DFT results

HfAlS in P4/nmm was studied in DFT-PBEsol, where its DOS near EF (about ±0.2 eV) equals 0.328 states/eV per atom, its ħω_p (directional average) equals 4.417 eV, its ħω_p,ab equals 5.297 eV, its Drude plasma energy ħω_p along the c axis equals 1.551 eV, its directionally averaged resistivity–mean free path product equals 18.16 10⁻¹⁶ Ω m² and its in-plane ρ0 × λ (⊥ c) equals 13.26 10⁻¹⁶ Ω m².